Computed values

[r2SCAN+U] monoclinic MgMn2Ge4O12 [C2, monoclinic]: ΔH_f = -2.02 eV atom⁻¹
[r2SCAN+rVV10] monoclinic Au2PuBr6 [C2/c, monoclinic]: d_NN(Au–Br) = 2.43 Å, d_NN(Pu–Br) = 2.66 Å
[DFT (r2SCAN)] tetragonal Ba2Zn3GaAl4 [P-4m2, tetragonal]: reflectivity (450 nm) = 58 %, reflectivity (550 nm) = 53 %, reflectivity (633 nm) = 58 %, reflectivity (650 nm) = 58 %
[DFT (r2SCAN)] triclinic Li2PaWO6 [P-1, triclinic]: calculated energy gap E_g in the insulating spin channel = 3.61 eV
[DFT (r2SCAN)] monoclinic CuGeTeO6 [C2/c, monoclinic]: separation of the two highest valence bands in the VBM spin channel = 0.00 eV
[DFT (r2SCAN)] tetragonal Ca2Ni3IrSn4 [P-4m2, tetragonal]: calculated E_g = 0.00 eV
[DFT (r2SCAN)] tetragonal ScZrAu2 [P4/mmm, tetragonal]: reflectivity (450 nm) = 30 %, reflectivity (550 nm) = 38 %, reflectivity (633 nm) = 53 %, reflectivity (650 nm) = 55 %
[DFT (r2SCAN)] SrGe2F11 [Ima2]: effective electron mass in the c direction = 2.8 m0
[DFT (r2SCAN)] tetragonal La2Cu3Ga5 [P-4m2, tetragonal]: reflectivity (450 nm) = 59 %, reflectivity (550 nm) = 63 %, reflectivity (633 nm) = 64 %, reflectivity (650 nm) = 63 %
[DFT (r2SCAN)] monoclinic La6CoAu2N [P21/c, monoclinic]: d_NN(La–N) = 2.62 Å, d_NN(La–Co) = 2.74 Å, d_NN(La–Au) = 3.11 Å
[r2SCAN+rVV10] monoclinic PtGeO4 [C2/m, monoclinic]: Pt 5d electron count per atom (filled states) = 7.6, DOS-weighted average of E − E_VBM over occupied Pt 5d states = -3.52 eV, Ge 4s electron count per atom (filled states) = 0.7, DOS-weighted average of E − E_VBM over occupied Ge 4s states = -7.65 eV, Ge 4p electron count per atom (filled states) = 0.9, DOS-weighted average of E − E_VBM over occupied Ge 4p states = -5.15 eV
[DFT (r2SCAN)] tetragonal La2PdAl7 [P-4m2, tetragonal]: width of the hyperbolic frequency range = 0.00 eV, mean ε2 over 800–2500 nm (interband only, no Drude term) = 48
[hybrid DFT (HSE06)] cubic Sr2BiFeO6 [Fm-3m, cubic]: maximum absolute local magnetic moment on Fe (atomic-sphere integration) = 3.97 μB
[DFT (r2SCAN)] monoclinic YRhGe3 [P2/m, monoclinic]: Ge 4p electron count per atom (filled states) = 2.7, E_F-referenced center of mass of the occupied Ge 4p partial DOS = -3.45 eV
[DFT (r2SCAN)] orthorhombic La3Tl2Sn5 [Cmmm, orthorhombic]: mean Bader effective charge Q_B of La = 1.35 e, mean Bader effective charge Q_B of Tl = -0.34 e, mean Bader effective charge Q_B of Sn = -0.68 e
[r2SCAN+rVV10] CsRb3Cl4 [Cmmm]: ΔE(VB1–VB2) = 0.00 eV